Computed values

Si jump at Si(110)/SiO$_2$ (path Al→Si³⁺→O, Al replacing Si⁰, model E, entry 2, Si–Si = 2.30 Å, Si–O–Si = 121°) / r2SCAN (VASP, on a learned potential's structure, mesh: 2) / migration barrier 0.28 eV
S diffusion in a-SiO$_2$ via the Si⁴⁺–O–Al path with Al replacing Si⁴⁺ (model B, across 2, ∠Si–O–Si = 117°, ε = -2.1%, q = -1) / DFT-HSE06 / energy change in the hop -0.130 eV
As jump along the Si3+–O–Ge linkage with Ge replacing the second Si3+ in SiO$_2$/Si(001) interface model B (across site 6, Si–O–Si bond angle of 137°) / DFT-HSE06 / formation energy relative to the atom in crystalline Si 4.18 eV / energy change in the hop -0.530 eV
O* on the Pt(111)-supported Ir monolayer with -0.5% applied strain / the mean of r2SCAN and BEEF-vdW / O adsorption energy at 1/4 ML -2.15 eV / upright O vibration at 1/4 ML 454 cm⁻¹ / energy of swapping the top two layers under oxygen 0.20 eV/atom